First-principles data

RbY2TlS4 in P-6m2, (11-20) surface, 4.0 Å film by hybrid DFT (HSE06) -> mean nearest-neighbour distance 2.734 Å, slab thickness d between the centres of the outermost atoms 2.564 Å, minimum interatomic distance 2.587 Å
PdNiAgIn2 in P3m1, Zn substituting for Pd (next to 6 Ag, 2 In and 3 Ni), 1 in 6 by DFT (PBEsol) -> substitution energy 0.11 eV
CoCu₂Ba₂O₂S₂ in I4/mmm, #139, neutral missing Co atom (v_Co), 36-atom host supercell by DFT (r2SCAN) -> average DOS within approximately ±0.4 eV of the Fermi level 0.233 states/eV per atom, spin polarization around the Fermi energy -3.55 %, total magnetization of the cell 7.263 μB, max. atomic spin moment ms 2.388 μB
BiZr₆Sb in Pm-3, #200, neutral missing Sb atom (v_Sb), 32-atom supercell, referenced to the pure elements by DFT (r2SCAN) -> defect formation enthalpy ΔHf 4.66 eV
CsRhSe2 in P-3m1, (11-20) surface, 7.7 Å film by HISS -> calculated Eg (direct) 1.642 eV
Au₂Sr₂Ge₃ in P2₁/m, #11 by DFT (PBEsol) -> average DOS within approximately ±0.4 eV of the Fermi level 0.341 states/eV per atom
Y2Pt6Si in C2/m by DFT (r2SCAN) -> E_form -1.15 eV per atom
BaLiP in P6₃/mmc, #194, (11-20) surface plane, 4.5 Å thick film by DFT (PBEsol) -> electron affinity χ 1.70 eV
caesium nitrite in P3₁21, #152, Ra at the Cs position (Ra_Cs), 1-in-9 replacement by PBE0 -> calculated maximum gap around the Fermi energy 2.986 eV, calculated energy of the lowest unoccupied state relative to the highest occupied state 0.737 eV, total magnetization of the cell 1 μB, max. atomic spin moment ms 0.206 μB
ilmenite nickel titanium trioxide, Sc at the Ti position (Sc_Ti), 1-in-8 replacement by r2SCAN+rVV10 (remark: not the ground state) -> substitution energy 1.01 eV
Al₂Zn₁₃ in R-3m, #166, neutral interstitial Al (Alᵢ), 30-atom host supercell by DFT-LDA -> average DOS within approximately ±0.4 eV of the Fermi level 0.248 states/eV per atom
Nb₃KRb₂O₉ in P3m1, #156 by DFT-LDA (remark: doubtful) -> harmonic average of the effective mass of holes over crystal directions 1.706 mₑ
AgAu₂Mg₂ in P4/mbm, #127 by hybrid DFT (HSE06) -> calculated band gap 0.00 eV
Rb₂CsI₃Br₆ in C2/m, #12 by PET-OMat-S (machine-learned potential) -> E_form -1.11 eV per atom
ZnBa₄ in I4/m, #87 by hybrid DFT (HSE06) -> average DOS within approximately ±0.4 eV of the Fermi level 1.058 states/eV per atom
CuBaBSe₃ in C2/m, #12, (100) surface plane, 10.3 Å thick film by hybrid DFT (HSE06) (remark: doubtful: the cells may differ in a second way, such as a distortion that only some of them made, so their differences needn't come from the stated change) -> ionization energy 4.30 eV